1. rock-salt lead monotelluride, -1.5% [111] uniaxial strain: GFN1-xTB (tight binding) lowest zone-centre optic mode frequency (negative when imaginary) -25.21 1/cm
2. Cr₆GaBi (P6̄m2): SevenNet-0 (machine-learned potential) lowest zone-centre optic mode frequency (negative when imaginary) 59.31 1/cm
3. SiS2-type beryllium dichloride, (100) plane strained biaxially by -2%: r2SCAN+D3(BJ) lowest zone-centre optic mode frequency (negative when imaginary) 74.42 1/cm
4. iron monoaluminide (FeAl) (Pm3̄m), (001) plane strained biaxially by +2.4%: GGA-PBE lowest zone-centre optic mode frequency (negative when imaginary) 325.6 1/cm